First-principles data

Calculations on HF2⁻-induced Si–N scission of Si(OSiH3)2(OH)-NHSiH3 (SiON cluster model) in water (3 additional explicit water molecules, 1 M etchant, associative mechanism) with r2SCAN-D4/SMD//B3LYP-D4 (remark: this method missed its lab check; a lower path may exist; ωB97M-V's Si-N barriers are far below those from measured etch rates) yield a free energy of activation ΔG_act (25 °C, max. rise from reactants or any prior minimum) of 49.6 kJ/mol and a log10 of the Eyring rate constant per bond (s⁻¹) at 25 °C and 1 M etchant of 4.1. Calculations on a free-standing (01-12) film of 5 cation layers cut from α (corundum, R-3c) Al2O3 (indexed on a 4.8 × 4.8 × 13.0 Å cell, bare) with r2SCAN on r2SCAN+rVV10 geometries (remark: not checked against measurements) yield a specific surface energy (mean of both faces) of 2.37 J/m^2, an energy relative to the bulk α (corundum, R-3c) phase of 717.8 meV per cation and an unsigned vacuum potential jump ΔV_vac between opposite faces of 1.88 eV. With HSE06 on r2SCAN geometries, we obtain for a Ga atom (neighbours O at 1.89, 1.98, 2.06 and 2.18 Å; H at 1.65 Å; nearest metal Zn at 2.81 Å; 1.65 Å from the defect) at interstitial H (charge -1; as H on metal; nearest metals Ga at 1.6 Å, Zn at 2.0 Å, Ga at 2.6 Å, Ga at 2.9 Å and Ga at 3.0 Å) in amorphous InGaZnO_x (In/Ga/Zn molar ratio 1/3/2) (remark: such values missed their lab check; a learned potential made the glass; usually not the lowest form at this charge) a ⁷¹Ga quadrupolar coupling constant C_Q of 25.8 MHz and a η (EFG) of 0.49. Calculations on F on Si's site in RuSi (space group Pm-3m) with DFT-PBEsol (remark: not checked against measurements; may not be converged with the cell's size) yield a defect formation energy relative to the lowest-energy F site at the Ru-rich limit where a native defect becomes spontaneous of 0.00 eV, a defect formation energy relative to the lowest-energy F site at the Si-rich limit where a native defect becomes spontaneous of 1.76 eV and a ΔE_f relative to the most stable F site (midpoint chemical potentials) of 0.21 eV. With rev-vdW-DF2, we obtain for one Pt atom replacing one Si atom 4.4 Å under the Si-terminated (112) face of MoSi2 in its tetragonal form a height of the platinum atom over the uppermost atoms of the pristine surface of -4.21 Å, a Pt off-centering distance of 0.19 Å, a Pt–Si NN distance of 2.51 Å, a Pt–Mo NN distance of 2.67 Å, a partial charge on Pt from Bader analysis of -1.15 e and a largest shift in a host atom's position of 0.22 Å. With RPBE//r2SCAN+rVV10, we obtain for the removal of one surface atom as AlO(g) on initially bare Al(100), after adsorbing 3.1 O per nm² (1.27 nm² cell) (remark: not checked against measurements; a rebuilt layer, which a real surface needn't reach; an upper bound) a minimum removal energy over the sites sampled, any ligands coming from the surface of 5.30 eV. With r2SCAN with semicore states, we obtain for an In atom (bonded to 5 O at 2.06 to 2.27 Å) in amorphous InGaZnO4 with a low mass density of 5.24 g cm⁻³ (melt-quench model no. 4, without defects) (remark: such values missed their lab check, which had only other elements; a learned potential made the glass) a ¹¹⁵In NQCC (C_Q) of -245 MHz. With scalar-relativistic LDA, we obtain for an isolated system of one neutral phosphorus atom and one neutral hafnium atom (lowest potential curve found, separated-atom asymptote set to zero) (remark: not checked against measurements) an interaction potential at an internuclear distance of 0.6 Å of 820.6 eV, an interaction potential at an internuclear distance of 0.7 Å of 480.6 eV and an interaction potential at an internuclear distance of 0.8 Å of 296.9 eV.